Calculated properties

Crystal	System	Functional	Remark	Tilt of the tails from the surface normal [degrees]
bare Ir(111) surface	ordered monolayer of the carboxylic acid C7H5F9O2 (R-COOH → RCOO* + ½ H2, R = 1H,1H,2H,2H-perfluorohexyl), 2.62 molecules per nm², 1 per cell	rev-vdW-DF2	this kind of calculation missed its lab check; such tilts were far too large	60
bare tetragonal SrTiO3(001), TiO2-ended	ordered monolayer of the alcohol C12H26O (R-OH → RO* + H*, R = dodecyl, H* on a surface anion), 3.3 molecules per nm², 1 per cell	rev-vdW-DF2	this kind of calculation missed its lab check; such tilts were far too large	55
bare Ru(0001)	ordered monolayer of the amine C10H6F17N (R-NH2 → RNH2*, R = 1H,1H,2H,2H-perfluorodecyl), 2.27 molecules per nm², 1 per cell	rev-vdW-DF2	this kind of calculation missed its lab check; such tilts were far too large	57
pristine (001) facet of monoclinic-phase WO3	ordered monolayer of the thiol C11H25NS (R-SH → RS* + H*, R = 11-aminoundecyl, H* on a surface anion), 1.84 molecules per nm², 1 per cell	rev-vdW-DF2	this kind of calculation missed its lab check; such tilts were far too large; protons moved, so the layer isn't quite the equation's product	71
bare Ni(111)	ordered monolayer of the amine C18H39N (R-NH2 → RNH2*, R = octadecyl), 3.85 molecules per nm², 1 per cell	rev-vdW-DF2	this kind of calculation missed its lab check; such tilts were far too large	46
bare Al(111) surface	ordered monolayer of the alcohol C18H38O (R-OH → RO* + ½ H2, R = octadecyl), 3.63 molecules per nm², 1 per cell	rev-vdW-DF2	this kind of calculation missed its lab check; such tilts were far too large	49
bare Pt(111) surface	ordered monolayer of the phosphonic acid C11H26NO3P (R-PO(OH)2 → RPO3H* + ½ H2, R = 11-aminoundecyl), 3.75 molecules per nm², 1 per cell	rev-vdW-DF2	this kind of calculation missed its lab check; such tilts were far too large	50
bare NiAl(110)	ordered monolayer of the thiol C6H5F9S (R-SH → RS* + ½ H2, R = 1H,1H,2H,2H-perfluorohexyl), 2.89 molecules per nm², 1 per cell	rev-vdW-DF2	this kind of calculation missed its lab check; such tilts were far too large	52
unmodified AlN (10-10) surface	ordered monolayer of the carboxylic acid C7H5F9O2 (R-COOH → RCOO* + H*, R = 1H,1H,2H,2H-perfluorohexyl, H* on a surface anion), 3.24 molecules per nm², 1 per cell	rev-vdW-DF2	this kind of calculation missed its lab check; such tilts were far too large	45
bare Ag(111) surface	ordered monolayer of the phosphonic acid C6H7O3P (R-PO(OH)2 → RPO3* + H2, R = phenyl), 3.47 molecules per nm², 1 per cell	rev-vdW-DF2	this kind of calculation missed its lab check; such tilts were far too large	5
bare Pd(111)	ordered monolayer of the phosphonic acid C12H27O3P (R-PO(OH)2 → RPO3H* + ½ H2, R = dodecyl), 5.09 molecules per nm², 1 per cell	rev-vdW-DF2	this kind of calculation missed its lab check; r2SCAN+rVV10's magnetism here may be an artefact; such tilts were far too large	32
unmodified RuO2 (110) surface	ordered monolayer of the amine C12H27N (R-NH2 → RNH2*, R = dodecyl), 2.55 molecules per nm², 1 per cell	rev-vdW-DF2	this kind of calculation missed its lab check; r2SCAN+rVV10's magnetism here may be an artefact; such tilts were far too large; without spin, though the layer may be magnetic	63